## CsMgS₃Y (space group Cmcm)
DFT-HSE06 results
calculated E_g: 3.9 eV

## BBaIr (space group P4/nmm)
r2SCAN+rVV10 results
remark: metallic, and in good metals electrons carry most of the heat
B/G: 1.88
longitudinal speed of sound: 3.40 km/s
transverse sound velocity: 1.90 km/s
mean acoustic wave velocity: 2.11 km/s
characteristic Debye temperature Θ: 216 K
minimum lattice thermal conductivity κ_min: 0.47 W/(m K)

## Nb2Rh2InBi (space group I-42d)
DFT-r2SCAN results
slope of E_g versus pressure: 0.9 meV/GPa
calculated V(dE_g/dV): -0.14 eV
calculated V(∂E_g^dir/∂V): -0.14 eV
bulk modulus (K): 157 GPa

## Al₃RhSc₃Si₂ (space group P6̄2m)
DFT-r2SCAN results
free-carrier plasma energy without interband screening: 2.79 eV
lowest plasmon frequency: 16.43 eV
absorptance averaged over the solar spectrum in the opaque limit: 50 %
fraction of daylight transmitted by a 10-nm-thick film: 23 %
width of the photon-energy range with hyperbolic dispersion: 0.00 eV
mean imaginary part of the interband dielectric function from 800 to 2500 nm: 18

## CaSc3Al8 (space group R3m)
DFT-r2SCAN results
L*: 83
CIE 1976 a* coordinate: -3
b* value: 7
C* value in CIELAB color space: 7

## ThHfN2Se (space group P21/m)
DFT-r2SCAN results
atomic volume: 20 Å³ per atom

## Ag₂Te₃Zr (space group C2/m)
r2SCAN+rVV10 results
average atomic basin volume of silver from Bader analysis: 21.7 Å³
average atomic basin volume of zirconium from Bader analysis: 15.2 Å³
average atomic basin volume of tellurium from Bader analysis: 36.0 Å³

## CaRuSb2 (space group P4/nmm)
DFT-r2SCAN results
3d-projected local density of states at the Fermi level per eV per calcium atom: 0.22
4d-projected local density of states at the Fermi level per eV per ruthenium atom: 0.63
5s-projected local density of states at the Fermi level per eV per antimony atom: 0.039
5p-projected local density of states at the Fermi level per eV per antimony atom: 0.34